Task: estimate the HSE06 result for Bi on Si's site in amorphous Si3N4 (remark: this method missed its lab check in oxides; a learned potential made the glass; only 2 of 6 sites gave a value).
Answer: standard deviation over sites of the vertical level above valence band (charge -2 to -1) 0.05 eV

Q: What does HSE06 give for the point defect In(Al) in glassy Al2SiO5 (remark: this method missed its lab check; a learned potential made the glass; HSE06 spreads holes too much in silica; often inside a band)?
A: The standard deviation over sites of the vertical level above valence band (charge -1 to -2) is 0.36 eV.